Calculated properties

r²SCAN run on Y4PtSe3 (space group Cmmm) finished: density of states at the Fermi level = 0.51 per eV per atom
r²SCAN run on NpPS (space group Cm) finished: density of states at the Fermi level = 0.17 per eV per atom
r²SCAN run on TaFe9Al2 (space group P4/mmm) finished: density of states at the Fermi level = 0.38 per eV per atom
r²SCAN run on Mg3NiCu2 (space group Cmmm) finished: density of states at the Fermi level = 0.37 per eV per atom